First-principles data

According to r²SCAN+rVV10//rev-vdW-DF2, CH<sub>3</sub>CH_ads on nickel (111) (remark: the same calculation in rev-vdW-DF2 missed its lab check) has a formation energy (against CH4(g) and H2(g)) of 1.50 eV.

According to harmonic transition-state theory on r²SCAN+rVV10//rev-vdW-DF2, the reaction MoO* → Mo* + O* on Mo(110) (remark: the same calculation in rev-vdW-DF2 missed its lab check on barriers) has a log10 of the forward rate constant in s⁻¹ (200 °C) of 10.1, a log10 of the forward rate constant in s⁻¹ (300 °C) of 10.5, a log10 of the forward rate constant in s⁻¹ (400 °C) of 10.8 and a log10 of the backward rate constant in s⁻¹ (300 °C, per site at unit coverages) of 6.5.

According to r²SCAN ΔSCF, a Ga atom (neighbours O at 1.88, 1.91, 1.91, 1.93 and 1.94 Å; nearest metal Ga at 2.92 Å) in amorphous In-Ga oxide (In:Ga = 1:1) (defect-free, quenched sample 3) (remark: not checked against measurements; a learned potential made the glass) has a core-level Ga 2p binding-energy shift (relative to its element's mean in the defect-free film) of -0.04 eV.

According to ωB97M-V//ωB97X-D3(BJ), the gas-phase dissociation AlMe(OMe)2⁻ → AlMe(OMe)⁻ + OCH3 (remark: not checked against measurements; the ion is at best metastable) has a dissociation energy at 0 K of 3.63 eV.

According to r²SCAN+rVV10, a Hf atom (bonded to 4 Cl, and to 3 N of the surface) of intact adsorbed HfCl4 on (0001) face of AlN with three quarters of its outermost aluminum atoms bound to NH<sub>2</sub> and the remainder to NH<sub>3</sub> (coverage 1.00 per nm²) (remark: the slab has an unscreened polarization field) has a shortest bond length Hf-Cl of 2.48 Å, a longest bond length Hf-Cl of 2.51 Å, a shortest bond length Hf-N (to the surface) of 2.29 Å, a longest bond length Hf-N (to the surface) of 2.44 Å and a height above the adsorbate-free surface's top heavy atom of 1.6 Å.

According to r²SCAN+rVV10, monoclinic (P21/c) ZrO2 with Ba on 6.25% of the cation sites and W on 6.25% of the cation sites (stress-free, one quasi-random Zr28Ba2W2O64 cell) has a mean Bader charge of Ba of 1.55 e, a mean Bader charge of Zr of 2.68 e, a mean Bader charge of W of 3.15 e and a mean Bader charge of O of -1.32 e.

According to ωB97M-V/SMD//B3LYP-D4 with 12 explicit outer waters, the aqueous equilibrium [Mg(H2O)6]²⁺ + C2H4O7P2⁴⁻ ⇌ [Mg(C2H4O7P2)(H2O)4]²⁻ + 2 H2O (ligand, in any protonation state: 1-hydroxyethane-1,1-diphosphonate) (remark: this method missed its lab check; the method's mean absolute error on like measurements is 1.8 log units) has a log10 of the binding constant at 25 °C of 10.4 and a standard Gibbs energy of reaction at 25 °C of -59.6 kJ/mol.

According to HSE06, interstitial Ta in In3AlAs4 (P-43m) (an ordered alloy, with the pure elements as reservoirs) (remark: a lower state may be missing; an unsure finite-size correction; a hybrid suits this metal reservoir poorly; not checked against measurements) has a formation energy with Fermi level at valence band top (charge +5) of 1.45 eV.

At the B2GP-PLYP-D3(BJ)//ωB97X-D3(BJ) level, the gas-phase electron-impact dissociative ionization IrF<sub>3</sub>(NH<sub>2</sub>) + e⁻ → F⁺ + IrF<sub>2</sub>(NH<sub>2</sub>) + 2e⁻ (remark: not checked against measurements) shows a thermochemical threshold energy at 0 K of 20.80 eV.

According to ωB97M-V//ωB97X-D3(BJ), the gas-phase electron-impact dissociative ionization GeH(CF<sub>3</sub>) + e⁻ → H⁺ + Ge(CF<sub>3</sub>) + 2e⁻ (remark: not checked against measurements) has a thermochemical threshold energy at 0 K of 16.36 eV.

At the r²SCAN ΔSCF on r²SCAN+rVV10 geometries level, a surface Zn atom (bonded to 4 O; 1.3 Å below the adsorbate-free surface's top heavy atom; one of 3 alike) beside the adsorbed product of the step OH* + EtSH → SEt* + H2O on hydroxylated (0001) slab of wurtzite ZnO (bridging OH: 5.6 nm⁻²) (coverage 0.92 per nm²) (remark: its lab check passed, but had no case like this; the slab has an unscreened polarization field; the slab's own field lowers the top's lines by roughly 0.2 eV against the substrate's; its calibration, in a metal, may not carry over; the product may have lower forms) shows a core-level Zn 2p3/2 binding energy (from the vacuum level of the adsorbate-free surface, calibrated to one measured line) of 1024.66 eV.

At the LAK on r²SCAN geometries level, an O atom (bonded to 2 In, 1 Ga and 1 Zn; 3.70 Å from the defect) at interstitial H (charge +1; as a hydroxyl; nearest metals Ga at 2.3 Å, In at 2.5 Å, In at 2.8 Å, In at 3.1 Å and Zn at 3.2 Å) in amorphous InGaZnO4 (cooled at 3 K/ps) (remark: such values missed their lab check; a learned potential made the glass) shows a quadrupole coupling C_Q of ¹⁷O of -3.50 MHz.

At the TASK level, V_O near the a-Al<sub>2</sub>O<sub>3</sub>/a-InGaZnO<sub>4</sub> interface (0.2 Å into the amorphous InGaZnO4 from interface 1, at a site bonded to 1 Al + 1 Ga + 1 Zn) (remark: one site in one model; a lower structure may be missing; the same calculation in HSE06 missed its lab check) shows an effective correlation energy U (charge +1) of -0.91 eV.

According to PBEsol, a Mg<sub>i</sub> center in diamond (carbon) (neutral) (remark: from a small supercell, whose images affect the defect strongly) has an on-site force constant of Mg (softest direction) of 32.8 eV/Å², an on-site force constant of Mg (intermediate direction) of 41.3 eV/Å² and an on-site force constant of Mg (stiffest direction) of 79.1 eV/Å².

At the rev-vdW-DF2//r²SCAN+rVV10 level, the reaction O-HfCl3* + H2 → O-HfHCl2* + HCl (co-reactant's ligand exchange; following O-H* + HfCl4 → O-HfCl3* + HCl; the grafted Hf is bonded to one O and one OH of the surface) on α-cristobalite SiO<sub>2</sub>(101) with 4.9 Q3 silanols (single Si-OH) per nm² (1.63 nm² cell) (remark: r2SCAN+rVV10 missed its lab check on barriers) shows an activation barrier (from the adsorbed state) of 1.63 eV, a transition-state energy (relative to the separated reactants) of 1.55 eV, a reverse barrier (from the adsorbed products) of 0.06 eV and an overall barrier (largest rise from any state to a later one, desorption included) of 1.97 eV.

According to r²SCAN+rVV10, Hf-substituted wurtzite Al<sub>0.75</sub>Sc<sub>0.25</sub>N (cation-site fraction 6.25%) with compensating cation vacancies (cation-site fraction 2.08%) (stress-free, one quasi-random Al32Sc12Hf3N48 cell, uniform polarization reversal through the layered hexagonal structure) has a volume per cation site (at the transition state) of 21.94 Å³, a c/a ratio (at the transition state) of 1.282 and a calculated band gap (at the transition state) of 2.20 eV.